Calculated properties

| crystal | space group | system | functional | remark | result | experimental value |
|---|---|---|---|---|---|---|
| MgFe2O3 | #12 | at 3 GPa | N12 | not the ground state | density of states within about 0.4 eV of the Fermi level 0.627 states/eV per atom; largest spin moment on one atom 3.295 μB | - |
| HfZr2Ta3Mn6 | #65 | - | r2SCAN meta-GGA | - | density of states within about 0.4 eV of the Fermi level 0.729 states/eV per atom; spin polarisation near the Fermi level -51.28 %; highest zone-centre vibration of the computed cell 276.5 cm⁻¹; largest spin moment on one atom 0.561 μB; energy of mixing from HfTaMn2 and ZrTaMn2 in the P4/mmm structure 0.514 meV/atom | - |
| Ti2NbIn | #65 | - | HISS | - | density of states within about 0.4 eV of the Fermi level 0.680 states/eV per atom | - |
| Nb4Si3GeS4 | #121 | on the lattice of Nb4Si3GeSe4 | r²SCAN+rVV10 | - | density of states within about 0.4 eV of the Fermi level 0.382 states/eV per atom | - |
| Ag4Cu | #69 | - | r2SCAN meta-GGA | - | density of states within about 0.4 eV of the Fermi level 0.257 states/eV per atom | - |
| WReSSe3 | #31 | - | r²SCAN+rVV10 | - | density of states within about 0.4 eV of the Fermi level 0.360 states/eV per atom | - |
| BaCaMo4O8 | Amm2 | +2.4% uniaxial strain along [001] | r2SCAN meta-GGA | - | density of states within about 0.4 eV of the Fermi level 0.303 states/eV per atom | - |
| Lu3ScB8 | #191 | +1% biaxial strain in the (11-20) plane | r2SCAN meta-GGA | - | density of states within about 0.4 eV of the Fermi level 0.267 states/eV per atom; energy relative to the unstrained cell 3.197 meV/atom; mean in-plane stress, positive in tension 4.586 GPa | - |
| TiVGe | #129 | - | TM | - | density of states within about 0.4 eV of the Fermi level 0.584 states/eV per atom | - |
| Ti4LiCu | #65 | - | optB86b-vdW | - | density of states within about 0.4 eV of the Fermi level 0.887 states/eV per atom | - |
| Ba3SrGa4Si4 | #187 | - | DFT-LDA | - | density of states within about 0.4 eV of the Fermi level 0.457 states/eV per atom | - |
| Ta3TiV2N6 | #174 | - | r²SCAN+SOC | - | density of states within about 0.4 eV of the Fermi level 0.169 states/eV per atom | - |
| Cu6SnTeSe4S4 | #44 | - | vdW-DF2 | - | density of states within about 0.4 eV of the Fermi level 0.401 states/eV per atom | - |
| AuSnSb | F-43m | - | MGGAC | doubtful | density of states within about 0.4 eV of the Fermi level 0.301 states/eV per atom | - |
| VB2 | P63/mmc | - | DFT-LDA | - | density of states within about 0.4 eV of the Fermi level 0.226 states/eV per atom | - |
| TaVN2 | #150 | - | DFT (PBEsol) | - | density of states within about 0.4 eV of the Fermi level 0.285 states/eV per atom; shear modulus (Hill average) 180.2 GPa; Young's modulus (Hill average) 454.2 GPa; elastic constant C11 533.9 GPa; elastic constant C12 236.0 GPa; elastic constant C13 156.7 GPa | - |
| AlB3Sb3As | #6 | - | TASK | - | density of states within about 0.4 eV of the Fermi level 0.047 states/eV per atom | - |
| MgIn2 | #65 | - | revTPSS | - | density of states within about 0.4 eV of the Fermi level 0.413 states/eV per atom | - |
| Nb6BiSb | #200 | - | DFT (PBEsol) | - | density of states within about 0.4 eV of the Fermi level 0.705 states/eV per atom; shear modulus (Hill average) 82.14 GPa; Young's modulus (Hill average) 214.1 GPa; highest zone-centre vibration of the computed cell 238.7 cm⁻¹; energy of mixing from Nb3Sb and Nb3Bi in the Pm-3n structure 3.050 meV/atom; Poisson's ratio (Hill average) 0.303 | - |
| Nb6Pt3CuNi2 | #12 | at 5 GPa | r²SCAN+SOC | - | density of states within about 0.4 eV of the Fermi level 0.631 states/eV per atom | - |
| Y3GaSe2 | C2/m | - | AM05 | - | density of states within about 0.4 eV of the Fermi level 0.287 states/eV per atom | - |
| LaFeRhSi2 | #22 | - | HSE06 hybrid DFT | - | density of states within about 0.4 eV of the Fermi level 0.341 states/eV per atom | - |
| Ti2S3Se | #12 | - | r²SCAN+D3(BJ)-ATM | - | density of states within about 0.4 eV of the Fermi level 0.223 states/eV per atom | - |
| moncheite (platinum ditelluride) | - | - | DFT (PBEsol) | - | density of states within about 0.4 eV of the Fermi level 0.407 states/eV per atom; shear modulus (Hill average) 38.87 GPa; Young's modulus (Hill average) 97.24 GPa; elastic constant C11 160.9 GPa; elastic constant C12 54.47 GPa; elastic constant C13 39.02 GPa | - |
| MnAu4 | C2/m | - | HISS | not the ground state | density of states within about 0.4 eV of the Fermi level 0.240 states/eV per atom; largest spin moment on one atom 4.660 μB | MnAu4 (I4/m): ordered moment 4.15 μB (for Mn, ordered alloy) |
| HfNb5Au2 | #115 | - | r2SCAN meta-GGA | - | density of states within about 0.4 eV of the Fermi level 0.984 states/eV per atom; highest zone-centre vibration of the computed cell 248.4 cm⁻¹; energy of mixing from Nb3Au and Hf3Au in the Pm-3n structure -17.02 meV/atom | - |
| Co2Pt3Cu | #123 | - | r²SCAN+rVV10 | - | density of states within about 0.4 eV of the Fermi level 0.723 states/eV per atom; spin polarisation near the Fermi level -51.52 %; largest spin moment on one atom 2.192 μB | - |
| Ca4RuIr3Ga2Si2 | #42 | - | r2SCAN meta-GGA | - | density of states within about 0.4 eV of the Fermi level 0.361 states/eV per atom; highest zone-centre vibration of the computed cell 383.7 cm⁻¹; energy of mixing from Ca2Ir2GaSi and Ca2Ru2GaSi in the P4mm structure -13.31 meV/atom | - |
| Mg2MnRuAl2 | Cmmm | - | optB86b-vdW | - | density of states within about 0.4 eV of the Fermi level 0.608 states/eV per atom; spin polarisation near the Fermi level -35.65 %; largest spin moment on one atom 2.645 μB | - |
| Pt3CdAg | #10 | - | optB88-vdW | - | density of states within about 0.4 eV of the Fermi level 0.627 states/eV per atom; energy of mixing from Pt3Ag2 and Pt3Cd2 in the R-3m structure -36.67 meV/atom | - |
| NbRhBi | F-43m | - | HSE06 hybrid DFT | - | density of states within about 0.4 eV of the Fermi level 0.614 states/eV per atom; spin polarisation near the Fermi level 85.59 %; largest spin moment on one atom 0.852 μB | - |
| Pb3Ge2Sn | #156 | - | HLE17 | - | density of states within about 0.4 eV of the Fermi level 0.388 states/eV per atom | - |